Simulation summary

bismuth indium selenide (BiInSe3) (R3m, no. 160) by HSE06 with spin-orbit coupling where it matters, at 300 K -> hole density-of-states effective mass (HSE06) 0.66 m_e
GeSe2 (I-42d, no. 122), carriers: holes by HSE06 with spin-orbit coupling where it matters, at 300 K -> hole density-of-states effective mass (HSE06) 0.72 m_e
Ga2SbSe4 (P4/nnc) by HSE06 with spin-orbit coupling where it matters, at 300 K -> hole density-of-states effective mass (HSE06) 2.16 m_e
Ga2SnTe (I-42d) by HSE06 with spin-orbit coupling where it matters, at 300 K -> hole density-of-states effective mass (HSE06) 0.50 m_e
lead zirconium titanium oxide (Pb5Zr3Ti2O15) (Cm, no. 8) by HSE06 with spin-orbit coupling where it matters, at 300 K -> hole density-of-states effective mass (HSE06) 1.00 m_e
bismuth aluminum sulfide (BiAl2S4) (P4/nnc, no. 126) by HSE06 with spin-orbit coupling where it matters, at 300 K -> hole density-of-states effective mass (HSE06) 2.43 m_e
scandium indium sulfide (ScIn3S6) (R3, no. 146) by HSE06 with spin-orbit coupling where it matters, at 300 K -> hole density-of-states effective mass (HSE06) 2.75 m_e
Li2GeO3 (Cmc2_1, no. 36) by HSE06 with spin-orbit coupling where it matters, at 300 K -> hole density-of-states effective mass (HSE06) 7.56 m_e